Computed values

near-interface regular Si-Si bond in SiO2 on Si(001), 0.2 Å into the amorphous SiO2 from interface 2, at a site bonded to 1 O + 3 Si, Fermi level at the VBM of Si
functional: HSE
remark: one site in one model; not checked against measurements
formation energy from the neutral site as built (charge 0): 0.00 eV